Computed values

[HSE06] Ti2GaC MAX phase: density of states within about 0.4 eV of the Fermi level = 0.260 states/eV per atom
[PBEsol] Sr2CeAu6Ge6 (Fmmm): volume = 20.7 Å³/atom